Simulation summary

compound  case  functional  result
first intermediate in the aqueous cleavage of the Si-O bond of Si(OH)3-OC2H5 (a cluster model of deposited SiO2) by water  3 further explicit waters, in pure water, associative path; at this point: adduct  B3LYP-D4/C-PCM  interatomic distance r(Si-O) for the bond to the departing group 1.686 Å
the second transition state in the aqueous cleavage of the Si-O bond of Si(OH)F2-OH by HF2⁻ with NH4⁺  3 further explicit waters, etchant at 1 mol/L, its parts already together, associative path; at this point: H transfer  B3LYP-D4/C-PCM  interatomic distance r(Si-O) for the bond to the departing group 1.704 Å; abs(ν_imag) 417 cm^-1
aqueous Si(C(CH3)3)(CH3)2-OSiH3  prior to attack on the bond marked by the dash  B3LYP-D4/C-PCM  interatomic distance r(Si-O) for the bond to the departing group 1.670 Å
first transition state in the aqueous cleavage of the Si-O bond of Si(OSiH3)(CH3)2-OSiH3 (a cluster model of a low-k organosilicate) by H3PO4 with H3O⁺  3 further explicit waters, etchant at 1 mol/L, its parts already together, associative path; at this point: Si-O forms and H transfer  B3LYP-D4/C-PCM  interatomic distance r(Si-O) for the bond to the departing group 1.810 Å; abs(ν_imag) 309 cm^-1; silicon–oxygen separation along the forming bond 2.341 Å; entering group–reaction centre–leaving group angle 172 degrees
the first transition state in the aqueous cleavage of the Si-O bond of Si(OH)2F-OSi(OH)3 (a cluster model of SiO2) by HF  4 further explicit waters, etchant at 1 mol/L, associative path; at this point: Si-F forms  B3LYP-D4/C-PCM  interatomic distance r(Si-O) for the bond to the departing group 1.630 Å; abs(ν_imag) 188 cm^-1; silicon–fluorine separation along the forming bond 2.238 Å; entering group–reaction centre–leaving group angle 85 degrees
the first intermediate in the aqueous cleavage of the Si-O bond of Si(OH)3-OC(O)CH3 (a cluster model of deposited SiO2) by water (helped by H3PO4)  3 further explicit waters, etchant at 1 mol/L, associative path; at this point: adduct  B3LYP-D4/C-PCM  interatomic distance r(Si-O) for the bond to the departing group 1.814 Å
third transition state in the aqueous cleavage of the Si-O bond of Si(NH2)(OH)2-OSiH3 (a cluster model of silicon oxynitride) by H2F3⁻  3 further explicit waters, etchant at 1 mol/L, associative path; at this point: H transfer  B3LYP-D4/C-PCM  interatomic distance r(Si-O) for the bond to the departing group 1.859 Å; abs(ν_imag) 82 cm^-1
second intermediate in the aqueous cleavage of the Si-O bond of Si(NH2)2(OH)-OSiH3 (a cluster model of silicon oxynitride) by two HF  3 further explicit waters, etchant at 1 mol/L, its parts already together, associative path; at this point: adduct  B3LYP-D4/C-PCM  interatomic distance r(Si-O) for the bond to the departing group 1.630 Å; Si–F distance to the incoming group 1.638 Å; angle between the newly formed bond and the leaving-group bond 116 degrees